{"formula": "Y3Sn2Si", "sg": "Cmcm", "xc": "r2SCAN", "net moment [μB/atom]": 0.00}
{"formula": "SbOF", "sg": "P212121, no. 19", "xc": "PBE", "net moment [μB/atom]": 0.00}
{"formula": "Li2Be2O3", "sg": "I213", "xc": "HSE06", "net moment [μB/atom]": 0.00}
{"formula": "BeHF", "sg": "P32", "xc": "r2SCAN+rVV10", "net moment [μB/atom]": 0.00}